DFT results

With HSEsol, we obtain for Cd2Hg4Se3S3 (P1) (remark: doubtful: it includes the strain energy of another functional's geometry) an excess enthalpy over a mechanical mixture of Cmc21 CdHg2S3 and Cmc21 CdHg2Se3 of -0.407 meV per atom.